First-principles data

Crystal & System & Theory & Remark & Result \\
\hline
bare Mo(110) surface & C atom (bonded to O and 2 C, and to Mo of the surface; C-O 1.41 Å, C-C 1.47 to 1.51 Å, C-surface Mo 2.22 Å) of intact adsorbed hexafluoroacetylacetone (enol), surface coverage 0.89 nm⁻² & r2SCAN ΔSCF on r2SCAN+rVV10 geometries & not checked against measurements & core-level C 1s binding-energy shift (relative to C bonded to O and 2 C in gaseous Hhfac, 1.23, 1.43 and 1.54 Å from its heavy neighbours, after adding the adsorbate-free surface's work function) -4.39 eV; initial-state part of the C 1s shift (relative to C bonded to O and 2 C in gaseous Hhfac, 1.23, 1.43 and 1.54 Å from its heavy neighbours, after adding the adsorbate-free surface's work function) -1.21 eV; final-state (screening) part of the C 1s shift (relative to C bonded to O and 2 C in gaseous Hhfac, 1.23, 1.43 and 1.54 Å from its heavy neighbours, after adding the adsorbate-free surface's work function) -3.18 eV \\
dissociative electron capture by gaseous RuBr$_2$(CO) to form the RuBr$_2$⁻ anion and neutral CO & - & PBE0-D3(BJ)//ωB97X-D3(BJ) & not checked against measurements & thermochemical threshold energy at 0 K -1.06 eV \\
reaction Rh(cod)(Cp)* → Rh(cyclo[CCHCHCHCH])(cod)* + H* on Rh(111) & cod: 1,5-cyclooctadiene & harmonic transition-state theory on rev-vdW-DF2 & this method missed its lab check on barriers & log10 of the forward rate constant in s⁻¹ (200 °C) 8.7; log10 of the forward rate constant in s⁻¹ (300 °C) 9.4; log10 of the forward rate constant in s⁻¹ (400 °C) 10.0; log10 of the backward rate constant in s⁻¹ (300 °C, per site at unit coverages) -8.1; log10 of the reaction probability per collision from the gas (300 °C) 0.0 \\
formation of MoH(SiHCl2)(CO)5 from Mo(CO)5 and SiH2Cl2 by gas-phase oxidative addition & - & transition-state theory with Eckart tunneling on PW6B95-D3(BJ)//ωB97X-D3(BJ) (ωB97X-V for some structures) & the same calculation in ωB97M-V missed its lab check on rates; in ωB97M-V at 300 °C it's limited by collisions, so only an upper bound; overstated, as the saddle lies below the reactants; may be far slower at low pressure; another path may be far faster & log10 of the rate constant in cm³ molecule⁻¹ s⁻¹ (100 °C, high-pressure limit) -9.6; log10 of the rate constant in cm³ molecule⁻¹ s⁻¹ (200 °C, high-pressure limit) -9.5; log10 of the rate constant in cm³ molecule⁻¹ s⁻¹ (300 °C, high-pressure limit) -9.7; log10 of the rate constant in cm³ molecule⁻¹ s⁻¹ (400 °C, high-pressure limit) -10.1 \\
adsorbed SiH$_2$SiH$_2$ on Si-terminated tetragonal MoSi$_2$(112) & - & r2SCAN+rVV10//rev-vdW-DF2 & the same calculation in rev-vdW-DF2 missed its lab check; some starts fell apart, so it may be short-lived & formation energy (against SiH4(g) and H2(g)) -1.10 eV \\
SiH2(NHtBu)2 adsorbed on bare Ir(111) & coverage 0.63 per nm², reacted: split into SiC8H20N2 (on Ir) and 2 × H (on Ir), 2 Si-H bonds opened & r2SCAN+rVV10 & this method missed its lab check; other products may be lower & reactive adsorption energy from the gas (negative if exothermic) -4.52 eV \\
pristine Co(0001) & reaction CoCp2 → C10H9Co* + H* (by C-H scission; CoCp2 = bis(cyclopentadienyl)cobalt), in-plane cell area 0.84 nm² & optB88-vdW//r2SCAN+rVV10 & not checked against measurements & reaction energy (from the separated reactants to the adsorbed products) -1.74 eV \\
product complex for the gas-phase ligand-exchange reaction IrCl3 + Al(CH3)3 → Ir(CH3)Cl2 + Al(CH3)2Cl & spin multiplicity 3 & ωB97X-D3(BJ) & - & entropy at 298 K and 1 bar relative to the separated reactants -188.9 J/(mol K); Ir-Al distance (additional bond between the two reactants) 2.52 Å; Ir-Al Mayer bond order (additional bond between the two reactants) 0.29; Ir-C distance (additional bond between the two reactants) 2.15 Å; Ir-C Mayer bond order (additional bond between the two reactants) 0.61; Cl-Al distance (additional bond between the two reactants) 2.19 Å \\
Zn-doped tetragonal (P42/nmc) ZrO$_2$ with Zn on 6.25% of cation sites and compensating vacancies on 3.12% of O sites & 0 GPa, Zr$_{30}$Zn$_2$O$_{62}$ quasirandom supercell, single configuration & r2SCAN+rVV10 & this method missed its lab check & energy relative to the polar Pca21 phase -16.8 meV per formula unit \\
fourth transition state in the aqueous cleavage of the Si-O bond of SiF3-OSi(OH)3 (a cluster model of SiO2) by H2F3⁻ & 3 further explicit waters, etchant at 1 mol/L, associative path; at this point: Si-O breaks and H transfer & ωB97M-V/SMD//B3LYP-D4 & - & Si-O Wiberg bond order (bond to the leaving group) 0.03; intrinsic atomic orbital charge on the central Si 2.09 e; intrinsic atomic orbital charge on the leaving O -0.93 e \\
amorphous InGaZnO4 (cooled at 3 K/ps) & Zn atom (bonded to 5 O; 3.93 Å from the defect) at interstitial H (charge -1; as a hydroxyl; nearest metals In at 2.3 Å, Ga at 2.5 Å, In at 2.5 Å, Ga at 2.8 Å and Zn at 3.0 Å) & LAK on r2SCAN geometries & such values missed their lab check; a learned potential made the glass; metals trap two of the electrons, and in HSE06 such forms are almost never as stable as charge +1 & quadrupole coupling C_Q of ⁶⁷Zn 24.3 MHz \\
trigonal lithium niobate & zinc interstitial & HSE & a lower state may be missing; the guest may have taken a host atom's site; this method missed its lab check on levels & emission width at 300 K (hole capture at charge +1) 0.43 eV \\